Simulation summary

PBEsol run on HgSb2SeSCl2 [Cm] (remark: doubtful) finished: average high-frequency dielectric constant = 10.40, isotropically averaged refractive index n(λ → ∞) = 3.225
PBEsol run on KAuTe2 [P4/mbm] (remark: doubtful) finished: average high-frequency dielectric constant = 10.70, isotropically averaged refractive index n(λ → ∞) = 3.271
PBEsol run on LuScCF2 [C2/m] (remark: doubtful) finished: average high-frequency dielectric constant = 7.506, isotropically averaged refractive index n(λ → ∞) = 2.740
PBEsol run on Li₂SiSe₃ [Cmc2₁] finished: average high-frequency dielectric constant = 5.308, isotropically averaged refractive index n(λ → ∞) = 2.304
PBEsol run on MgLi₂SiSe₃S [Cm] finished: average high-frequency dielectric constant = 4.920, isotropically averaged refractive index n(λ → ∞) = 2.218
PBEsol run on Ta4Pt4AlIn3 [P-43m] (remark: doubtful) finished: average high-frequency dielectric constant = 21.80, isotropically averaged refractive index n(λ → ∞) = 4.669
PBEsol run on Na₂YScSe₄ [P2/m] finished: average high-frequency dielectric constant = 6.769, isotropically averaged refractive index n(λ → ∞) = 2.602
PBEsol run on Rb3NbSeSTe2 [Cm] finished: average high-frequency dielectric constant = 4.636, isotropically averaged refractive index n(λ → ∞) = 2.153